At the r2SCAN meta-GGA level, YNi4B4 [P42/nmc] shows a computed bandgap energy of 0.00 eV. At the r²SCAN+rVV10 level, trigonal I2 Nb2 Si1 [P$\bar{3}$m1, no. 164] shows a computed bandgap energy of 0.00 eV. At the HSE06 hybrid DFT level, tetragonal magnesium metaborate [I$\bar{4}$, no. 82] shows a computed bandgap energy of 8.59 eV. At the G0W0 with spin-orbit coupling level, orthorhombic Pb1 S2 Sn1 [Pmc2$_1$, no. 26] shows a computed bandgap energy of 0.99 eV. When Pb1 S2 Sn1 (Pnma) is measured, the optical gap is 1.05 eV. According to r2SCAN meta-GGA, tetragonal Cd1 O7 Si2 Sr2 [P$\bar{4}$2$_1$m, no. 113] has a computed bandgap energy of 4.05 eV. According to HSE06 hybrid DFT, hexagonal P1 Rb1 Sn1 [P6$_3$mc, no. 186] has a computed bandgap energy of 1.30 eV. According to G0W0 with spin-orbit coupling, orthorhombic strontium iodate [Fdd2, no. 43] has a computed bandgap energy of 6.33 eV. At the r2SCAN meta-GGA level, SrB2H6 [R-3] shows a computed bandgap energy of 4.58 eV.